{"compound": "hydroxylated α-cristobalite SiO₂(101) surface with a single-silanol density of 4.9 OH/nm²", "system": "etch step (*O)3Si(CH3) + F(g) → (*O)3Si(CH2•) + HF(g) (F• taking H), 1.63 nm² cell", "method": "rev-vdW-DF2//r2SCAN+rVV10", "remark": "not checked against measurements", "reaction energy (from the separated reactants to the separated products) [eV]": -1.58, "reaction energy (from the separated reactants to the adsorbed products, before desorption) [eV]": -2.14, "desorption energy of the gaseous product [eV]": 0.56}
{"compound": "Al", "space_group": "Fm-3m, #225", "method": "r2SCAN + Boltzmann transport with electron-phonon scattering", "remark": "this method missed its lab check on Hall coefficients for a constant mean free path", "ordinary weak-field Hall coefficient at 295 K (negative if electron-like) [×10⁻¹⁰ m³/C]": -0.113, "phonon-limited Hall mobility at 295 K [cm²/(V s)]": 5.3}